Computed values

VW3Si8 (Immm) by SevenNet-0 (machine-learned potential) -> heat of formation -0.42 eV atom⁻¹
BiSbTe3 (C2/m) by vdW-DF-cx (remark: doubtful: it includes the strain energy of another functional's geometry) -> heat of formation -0.17 eV atom⁻¹